transition-state theory on optB88-vdW//r²SCAN+rVV10 gives the reaction O-H* + Ru(EtCp)(NC4H4) → O-Ru(NC4H4)* + EtCpH (Ru(EtCp)(NC4H4) = (ethylcyclopentadienyl)(pyrrolyl)ruthenium) on methylated amorphous SiO2 with 2.8 × 10¹⁴ Si-CH3/cm² and 1.4 × 10¹⁴ OH/cm² (SiOCH model) (1.45 nm² cell, gas at 10 Pa) (remark: r2SCAN+rVV10 missed its lab check on sticking probabilities; a lower path may exist; one patch of a glass that a learned potential made; the product can fall back, so it assumes a further step that takes 1 s; the slab may have a lower form; with estimated vibrations) a log10 of the net rate per site in s⁻¹ at 150 °C, for this reaction in the absence of competing ones of -16.5, a log10 of the net rate per site in s⁻¹ at 250 °C, for this reaction in the absence of competing ones of -15.9, a log10 of the net rate per site in s⁻¹ at 350 °C, for this reaction in the absence of competing ones of -13.4 and a log10 of the net rate per site in s⁻¹ at 450 °C, for this reaction in the absence of competing ones of -11.3.

transition-state theory on rev-vdW-DF2//r²SCAN+rVV10 gives the reaction O-H* + Hf(NEtMe)4 → O-Hf(NEtMe)3* + HNEtMe (Hf(NEtMe)4 = tetrakis(ethylmethylamido)hafnium) at a full inhibitor layer of (dimethylamino)trimethylsilane (bound by SiMe3(NMe2) + H* → SiC3H9* + C2H7N; 2.5 per nm²), less one molecule per cell, on amorphous HfO2 with 6.7 OH per nm² (1.19 nm² cell, gas at 10 Pa) (remark: not checked against measurements; crowded by its periodic images; one patch of a glass that a learned potential made; the top may be a constrained point on the way into the layer; with estimated vibrations) a log10 of the net rate per site in s⁻¹ at 150 °C, for this reaction in the absence of competing ones of -7.7, a log10 of the net rate per site in s⁻¹ at 250 °C, for this reaction in the absence of competing ones of -7.9 and a log10 of the net rate per site in s⁻¹ at 350 °C, for this reaction in the absence of competing ones of -8.0.

transition-state theory on optB88-vdW//r²SCAN+rVV10 predicts that the reaction Hhfac → hfac* + H* (by O-H scission, opening one of the surface's Si-N bonds; Hhfac = hexafluoroacetylacetone (enol)) on amorphous Si3N4 with 4.3 NH2 and 4.3 NH per 100 Å² of surface (1.16 nm² cell, gas at 10 Pa) (remark: r2SCAN+rVV10 missed its lab check on sticking probabilities; its edge-sharing tetrahedra may be unusually reactive; one patch of a glass that a learned potential made; the product can fall back, so it assumes a further step that takes 1 s; the slab has a lower form; with estimated vibrations) has a log10 of the net rate per site in s⁻¹ at 150 °C, for this reaction in the absence of competing ones of -3.4, a log10 of the net rate per site in s⁻¹ at 250 °C, for this reaction in the absence of competing ones of -5.4, a log10 of the net rate per site in s⁻¹ at 350 °C, for this reaction in the absence of competing ones of -6.7 and a log10 of the net rate per site in s⁻¹ at 450 °C, for this reaction in the absence of competing ones of -7.7.

transition-state theory on rev-vdW-DF2//r²SCAN+rVV10 gives the reaction CoCp(CO)2 → Co(C5H5)(CO)* + CO* (CoCp(CO)2 = dicarbonyl(cyclopentadienyl)cobalt) at a full inhibitor layer of (dimethylamino)trimethylsilane (bound by SiMe3(NMe2) → SiC5H14N* + ½ H2; 1.9 per nm²), less one molecule per cell, on pristine Ru(0001) (1.57 nm² cell, gas at 10 Pa) (remark: not checked against measurements; its electronic state is in doubt; with estimated vibrations) a log10 of the net rate per site in s⁻¹ at 150 °C, for this reaction in the absence of competing ones of 4.3, a log10 of the net rate per site in s⁻¹ at 250 °C, for this reaction in the absence of competing ones of 4.2 and a log10 of the net rate per site in s⁻¹ at 350 °C, for this reaction in the absence of competing ones of 4.2.

transition-state theory on rev-vdW-DF2//r²SCAN+rVV10 predicts that the reaction O-H* + HfCp2Me2 → O-Hf(C5H5)Me2* + CpH (HfCp2Me2 = bis(cyclopentadienyl)dimethylhafnium) on non-crystalline Al2O3 with 7.2 surface OH groups per square nanometer (1.11 nm² cell, gas at 10 Pa) (remark: this method missed its lab check on sticking probabilities; a lower path may exist; includes a surface proton's move; one patch of a glass that a learned potential made; the slab has a lower form; with estimated vibrations) has a log10 of the net rate per site in s⁻¹ at 150 °C, for this reaction in the absence of competing ones of -2.3, a log10 of the net rate per site in s⁻¹ at 250 °C, for this reaction in the absence of competing ones of -2.4, a log10 of the net rate per site in s⁻¹ at 350 °C, for this reaction in the absence of competing ones of -2.5 and a log10 of the net rate per site in s⁻¹ at 450 °C, for this reaction in the absence of competing ones of -2.5.

transition-state theory on rev-vdW-DF2//r²SCAN+rVV10 predicts that the reaction Hf(MeCp)2Me(OMe) → Hf(MeCp)2(OMe)* + Me* (Hf(MeCp)2Me(OMe) = methoxo(methyl)bis(methylcyclopentadienyl)hafnium) at a full inhibitor layer of acetylacetone (enol) (bound by Hacac → C5H7O2* + ½ H2; 2.7 per nm²) on bare W(110) (1.48 nm² cell, gas at 10 Pa) (remark: not checked against measurements; a higher saddle may lie on the way; from a constrained structure, not a true saddle; the inhibitors move aside, over an unknown barrier; the product can fall back, so it assumes a further step that takes 1 s; with estimated vibrations) has a log10 of the net rate per site in s⁻¹ at 150 °C, for this reaction in the absence of competing ones of -29.9, a log10 of the net rate per site in s⁻¹ at 250 °C, for this reaction in the absence of competing ones of -25.9 and a log10 of the net rate per site in s⁻¹ at 350 °C, for this reaction in the absence of competing ones of -24.4.

transition-state theory on rev-vdW-DF2//r²SCAN+rVV10 predicts that the reaction MoO2Cl2 → MoO2Cl* + Cl* at a full inhibitor layer of ethanol (bound by EtOH → C2H5O* + ½ H2; 5.4 per nm²) on pristine Co(0001) (1.47 nm² cell, gas at 10 Pa) (remark: not checked against measurements; from a constrained structure, not a true saddle; the adsorbed precursor is ionized, so this holds only at about one per cell; the inhibitors move aside, over an unknown barrier; the product can fall back, so it assumes a further step that takes 1 s; the top may be a constrained point on the way into the layer; with estimated vibrations) has a log10 of the net rate per site in s⁻¹ at 250 °C, for this reaction in the absence of competing ones of -5.2, a log10 of the net rate per site in s⁻¹ at 400 °C, for this reaction in the absence of competing ones of -7.0 and a log10 of the net rate per site in s⁻¹ at 550 °C, for this reaction in the absence of competing ones of -8.1.

transition-state theory on ωB97M-V//r²SCAN+rVV10 gives the reaction Ge2H6 → GeH2(GeH3)* + H* on Cl/Si0.5Ge0.5(100)-(2×1) (two Cl per dimer, one on each atom) (1.22 nm² cell, gas at 10 Pa) (remark: r2SCAN+rVV10 missed its lab check on sticking probabilities; a lower, reacted state exists; one random arrangement of the alloy; the product can fall back, so it assumes a further step that takes 1 s; with estimated vibrations) a log10 of the net rate per site in s⁻¹ at 150 °C, for this reaction in the absence of competing ones of -19.4, a log10 of the net rate per site in s⁻¹ at 250 °C, for this reaction in the absence of competing ones of -15.7, a log10 of the net rate per site in s⁻¹ at 350 °C, for this reaction in the absence of competing ones of -13.8 and a log10 of the net rate per site in s⁻¹ at 450 °C, for this reaction in the absence of competing ones of -13.6.

transition-state theory on optB88-vdW//r²SCAN+rVV10 predicts that the reaction [C2H5S]* + Ru(tmm)(CO)3 → [C2H5S]Ru(tmm)(CO)2* + CO (Ru(tmm)(CO)3 = tricarbonyl(trimethylenemethane)ruthenium) at a full inhibitor layer of ethanethiol (bound by EtSH → C2H5S* + ½ H2; 6.1 per nm²) on pristine Cu(111) (1.48 nm² cell, gas at 10 Pa) (remark: not checked against measurements; an upper limit; from a constrained structure, not a true saddle; other bonds change too; the final products' energy is unknown; the true top may be higher; with estimated vibrations) has a log10 of the net rate per site in s⁻¹ at 150 °C, for this reaction in the absence of competing ones of -24.0, a log10 of the net rate per site in s⁻¹ at 250 °C, for this reaction in the absence of competing ones of -19.4 and a log10 of the net rate per site in s⁻¹ at 350 °C, for this reaction in the absence of competing ones of -16.3.